Computed values

Ba2NdRuO6 in Fm-3m, cubic
functional: r²SCAN
⟨V_Bader⟩(Ba): 23.6 Å^3
⟨V_Bader⟩(Nd): 15.4 Å^3
⟨V_Bader⟩(Ru): 9.6 Å^3
⟨V_Bader⟩(O): 13.7 Å^3